Calculated properties

crystal, space group, system, theory, remark, result
CaRhSi, P4/nmm, "(100) surface plane, film 8.2 angstroms in thickness", r²SCAN, -, density of states within about 0.2 eV of the Fermi level 0.434 states/eV per atom
KRhF6, R-3, -, PBEsol, -, density of states within about 0.2 eV of the Fermi level 0.847 states/eV per atom; spin polarisation near the Fermi level -99.99 %; largest spin moment on one atom 1.026 μB
Zr2B, R3m, -, r²SCAN, -, density of states within about 0.2 eV of the Fermi level 0.657 states/eV per atom
Ba2Pt6AlP, R-3m, "(11-20) surface, 6.5 Å film", r²SCAN, -, density of states within about 0.2 eV of the Fermi level 0.578 states/eV per atom
Ti3Ni, Cmcm, "(001) surface, 6.1 Å film", HSE06, -, density of states within about 0.2 eV of the Fermi level 0.986 states/eV per atom
Sc3NiZn2, Cmmm, "(100) surface plane, film 11.6 angstroms in thickness", PBEsol, -, density of states within about 0.2 eV of the Fermi level 0.825 states/eV per atom
Y3BiTe2, C2/m, "(010) surface plane, film 13.0 angstroms in thickness", MS-B86bl, -, density of states within about 0.2 eV of the Fermi level 0.603 states/eV per atom
Mg4MnPd5, P4/mmm, "(110) surface plane, film 4.3 angstroms in thickness", HSE06, not the ground state; doubtful, density of states within about 0.2 eV of the Fermi level 0.294 states/eV per atom